First-principles data

According to HSE, V_N defect in the interface region of SiO2 on GaN(1-100) (3.4 Å into the GaN from interface 2, site bonded to 4 Ga) (remark: one site in one model; a metastable level; this method missed its lab check) has an ε(+3/+2) − E_VBM, GaN of 0.63 eV, a thermodynamic transition level (+3/+2), energy below the conduction band edge of GaN of 2.59 eV, a defect level (+3/+2) above EV of a-SiO2 of 1.90 eV, a (+3/+2) charge transition level below the CBM of amorphous SiO2 of 5.58 eV, an ε(+2/+1) − E_VBM, GaN of 0.49 eV and a thermodynamic transition level (+2/+1), energy below the conduction band edge of GaN of 2.72 eV.

At the r²SCAN level, a Ga atom (bonded to 6 O; to 5 O without the defect; 2.60 Å from the defect) at interstitial H (charge -1; as a hydroxyl; nearest metals Zn at 2.2 Å, Ga at 2.2 Å, Ga at 2.6 Å, Zn at 2.8 Å and In at 3.1 Å) in amorphous InGaZnO4 (remark: such values missed their lab check; a learned potential made the glass; metals trap two of the electrons, and in HSE06 such forms are almost never as stable as charge +1; includes a lasting rearrangement of the glass; the sign means little, as η is near 1) shows a NQCC C_Q for Ga-71 of -13.6 MHz and an asymmetry parameter of the nuclear quadrupole interaction of 1.

At the HSE level, HfO2:Y,Ta (3.12 and 3.12 cat%, respectively) in the monoclinic P21/c phase (σ = 0, single SQS configuration, Hf30YTaO64) shows a mean static k value at fixed strain of 17.2, a smallest principal static relative permittivity, strain-clamped of 14.4, an intermediate principal static dielectric constant (strain-clamped) of 17.7 and a greatest principal value of the static relative permittivity tensor at zero strain change of 19.5.

At the rev-vdW-DF2//r²SCAN+rVV10 level, SF6 adsorbed on Si(100)-(2×1), with one F on each dimer atom (coverage 0.85 per nm², intact) (remark: not checked against measurements; at best metastable, as a reacted form is lower in r2SCAN+rVV10) shows an Ead (negative values indicate attraction to the surface) of -0.20 eV.

According to r²SCAN+rVV10, In-doped wurtzite AlN with In on 8.33% of cation sites, filling adjacent (0001) planes one after another (mechanically free, Al44In4N48 cell, homogeneous polarity inversion along the layered hexagonal pathway) has a mean displacement of the anion sublattice relative to the cation sublattice of 1.208 angstrom and an effective charge per anion over the polarisation reversal path of -2.96 e.

According to RPBE//rev-vdW-DF2, the reaction Ti(CH3NCH2)(N(CH3)2)3* → Ti(N(CH3)2)3* + CH3NCH2* on Si-terminated TiSi(210) (axes b < c < a) (remark: the barrier may be too low, as DFT didn't follow the whole path) has an intrinsic activation energy of the surface step, from the adsorbed reactant of 0.07 eV.

At the HSE06 on r²SCAN geometries level, cleavage on the (111) plane of CaF2 in Fm-3m (fluorite-type structure, cut between atomic planes 1.57 Å apart, with F outermost on both sides) (remark: not checked against measurements) shows a work of cleavage into two relaxed (1×1) surfaces of 0.787 J m-2.

According to PBEsol ΔSCF on r²SCAN+rVV10 geometries, an F atom (bonded to H, and to Hf of the surface; donating an H bond to O) of intact adsorbed HF on hydroxylated monoclinic HfO2(-111), with 2.3 terminal OH and 2.3 bridging OH per nm² (coverage 0.76 per nm²) (remark: its lab check passed, but had no case like this; at best metastable, as a reacted form is lower) has a F 1s BE (vs. E_vac of the adsorbate-free surface, one-point calibration to experiment) of 691.60 eV.

According to B2GP-PLYP-D3(BJ)//ωB97X-D3(BJ), the gas-phase dissociation NClBr → NBr + Cl (remark: not checked against measurements) has a BDE at 0 K of 1.98 eV.

According to GGA-PBEsol, Al diffusion along the Σ17 (410)[001] symmetric tilt grain boundary in fcc Cu (remark: the same calculation in r2SCAN missed its lab check; may depend on the cell's width) has an activation energy for diffusion along [1-40] (including any defect formation energy) of 1.51 eV, an activation energy difference relative to bulk diffusion, along the easiest direction of -1.21 eV and a Qgb − Qv + E_seg (minimum over directions, E_seg < 0 for segregation) of -1.44 eV.

At the ωB97X-D3(BJ) level, gaseous TiF4(py)⁻ (doublet, in loosely held pieces, anion of: tetrafluoro(pyridine)titanium) shows a ZPVE of 2.657 eV.

According to rev-vdW-DF2 on r²SCAN+rVV10 geometries, isolated Rh atom on substrate-free 1H-MoTe2 single layer with a through-thickness Te divacancy, one Te atom missing from each face at the same lateral site (remark: not checked against measurements; leaving the opening costs more) has a cross-layer diffusion barrier from the global-minimum site of 0.53 eV.

At the transition-state theory on rev-vdW-DF2//r²SCAN+rVV10 level, H2 adsorbed on W native oxide, modeled as a-WO3 with 4.1 OH/nm² (A = 1.46 nm², P = 10 Pa) (remark: not checked against measurements; one patch of a glass that a learned potential made) shows a lg θeq for molecular adsorption at 250 °C, with no reactions considered of -8.1.

According to GGA-PBEsol, Ir (iridium) in Fm-3m, No. 225 (isotropic in-plane tensile strain, (110) orientation, out-of-plane lattice spacing optimized) has an average in-plane true stress at 0.8% biaxial strain of 6.39 GPa, an average in-plane true stress at 2% biaxial strain of 15.1 GPa, an average in-plane true stress at 4% biaxial strain of 27.3 GPa and an average in-plane true stress at 6% biaxial strain of 36.8 GPa.

According to transition-state theory on optB88-vdW//r²SCAN+rVV10, MoO2Cl2 adsorbed on a full inhibitor layer of pyridine (bound by pyridine → pyridine*; 2.1 per nm²), less one molecule per cell, on amorphous SiO2 surface with an OH density of 4.1 nm⁻² (A = 1.45 nm², P = 10 Pa) (remark: not checked against measurements; one patch of a glass that a learned potential made; the slab has a lower form; with estimated vibrations) has a lg θeq for molecular adsorption at 400 °C, with no reactions considered of -5.2.

According to rev-vdW-DF2 on r²SCAN+rVV10 geometries, one He atom in amorphous SiOCN network in which 11% of the atoms are hydrogen (simulation cell Si40O40N18C10H14) (lowest-energy interstitial site of one cell, centre 2.85 Å from the nearest pristine host atom, shortest contact with the host He···H 2.84 Å) (remark: not checked against measurements; the glass is a bond-switching model) has a solution energy (relative to the free gas, negative if bound) of -0.06 eV.